Simulation summary

Crystal  Symmetry  System  Functional  Remark  Result
cubic Laves phase LaAl2  Fd-3m  (111) surface, ending in half a plane of Al over La  r2SCAN  -  surface energy 1.15 J/m²
periclase (magnesium oxide)  -  interstitial Au  r2SCAN with HSE06 band edges  further charges may be stable  zero phonon line (hole capture at charge 0) 5.19 eV; relaxation energy (hole capture at charge 0) 1.59 eV; mean phonon energy (hole capture at charge 0) 53 meV; classical barrier to nonradiative capture (hole capture at charge 0) 2.03 eV; emission peak if radiative (hole capture at charge 0) 3.60 eV; emission width at 300 K (hole capture at charge 0) 0.78 eV
Nb2NiRuSn2  I-42d  Sn vacancy, in the growth that favours it most  r2SCAN with HSE06 band edges  further charges may be stable  formation energy with Fermi level in mid gap 4.24 eV
SrxCr1−xO (x = 0.938)  Fm-3m, #225  random solid solution  r2SCAN  -  mean nearest neighbour distances (Sr–O) 2.58 Å; mean nearest neighbour distances (Cr–O) 2.39 Å